{"compound": "LaGa2Al", "space_group": "Ama2", "method": "r²SCAN", "states at the Fermi level per eV per atom of its element (La 5d)": 0.45, "states at the Fermi level per eV per atom of its element (La 4f)": 0.073, "states at the Fermi level per eV per atom of its element (Ga 4s)": 0.021, "states at the Fermi level per eV per atom of its element (Ga 4p)": 0.21, "states at the Fermi level per eV per atom of its element (Al 3p)": 0.22}
{"compound": "SrRhSn", "space_group": "P4/nmm", "method": "r2SCAN+rVV10", "plasma frequency [eV]": 3.41, "rms Fermi velocity [×10⁵ m/s]": 4.27, "resistivity times mean free path [×10⁻¹⁶ Ω m²]": 19.0, "lowest plasma frequency [eV]": 3.14, "highest plasma frequency [eV]": 3.54, "resistivity times mean free path along best axis [×10⁻¹⁶ Ω m²]": 17.1}
{"compound": "half-Heusler LiCdSb", "method": "r2SCAN+rVV10", "mean Bader basin volume (Li) [Å³]": 4.1, "mean Bader basin volume (Cd) [Å³]": 26.0, "mean Bader basin volume (Sb) [Å³]": 43.4}
{"compound": "Ti5Sn2N3", "space_group": "R-3m", "method": "r²SCAN", "electrons per atom (filled shells, N 2p)": 4.2, "band centre from the Fermi level (filled shells, N 2p) [eV]": -5.63}
{"compound": "Tl2ThBr4Cl2", "space_group": "C2/m", "method": "r2SCAN+rVV10", "distance to the next valence band [eV]": 0.09}
{"compound": "Mg3Zn4Ga2", "space_group": "C2/m", "method": "r²SCAN", "volume [Å³/atom]": 17.1}
{"compound": "MoPt", "space_group": "Pmma", "method": "r²SCAN", "states at the Fermi level per eV per atom of its element (Mo 4d)": 0.84, "states at the Fermi level per eV per atom of its element (Pt 5d)": 0.45}
{"compound": "CaTi4Rh5", "space_group": "P4/mmm", "method": "r²SCAN", "wavelength (dip in reflectance) [nm]": 600, "reflectance (dip in reflectance) [%]": 42}
{"compound": "In3Sb2", "space_group": "P-3m1", "method": "r2SCAN+rVV10", "permittivity at 633 nm (ε1)": -8.7, "permittivity at 633 nm (ε2)": 35}
{"compound": "Ba2Zn3Sn4Ge", "space_group": "P-4m2", "method": "r²SCAN", "remark": "metallic, and in good metals electrons carry most of the heat", "bulk over shear modulus": 2.10, "longitudinal sound speed [km/s]": 3.55, "transverse sound speed [km/s]": 1.92, "mean sound speed [km/s]": 2.14, "Debye temperature [K]": 214, "minimum lattice thermal conductivity [W/(m K)]": 0.47}
{"compound": "CrSnF5", "space_group": "Immm", "system": "119Sn Mössbauer effect", "method": "r²SCAN", "isomer shift against CaSnO3 or SnO2 (Sn) [mm/s]": 4.59, "quadrupole splitting (Sn) [mm/s]": 0.60, "field gradient Vzz (Sn) [×10²¹ V/m²]": 6.26, "field gradient's asymmetry (Sn)": 0.99}
{"compound": "CuS2Cl6", "space_group": "P-1", "method": "r2SCAN+rVV10 shifted to the HSE06 gap", "calculated onset above band gap [eV]": 0.06, "onset of direct absorption at 10 per μm [eV]": 2.16, "direct absorption at 589 nm [per μm]": 0.00, "efficiency of an ideal solar cell 0.5 μm thick by direct absorption [%]": 12.2}